| Crystal | Space group | Theory | D_calc [g cm⁻³] | Energy above the lowest-energy combination of other phases [meV/atom] |
|---|---|---|---|---|
| CuMgO2 | Cmme | r²SCAN+U | 5.27 | 29 |